Simulation summary

Task: estimate the PBE result for I substituting for Te (site 2 of 5) in Li2SiMoTe6 [Cm] (1 in 18).
Answer: lattice constant a 12.93 Å, lattice constant c 7.366 Å and mean distance from the doped site to its 3 nearest neighbours 2.871 Å

Task: estimate the r2SCAN result for pyrite-type CdS<sub>2</sub>.
Answer: lattice constant a 6.349 Å
As measured, it has a = 6.303 Å (pyrite).

Q: What does r2SCAN give for Al<sub>3</sub>GaO<sub>6</sub> [Cm]?
A: The lattice constant a is 11.95 Å, the lattice constant b is 2.948 Å and the lattice constant c is 5.662 Å.

Task: estimate the PBE result for Sr₂RuSnO₆ [I4/m].
Answer: lattice constant a 5.676 Å, lattice constant c 8.195 Å, density 6.177 g/cm³, mean distance to the nearest neighbour 2.132 Å and mean distance from Sr to its 8 nearest neighbours 2.705 Å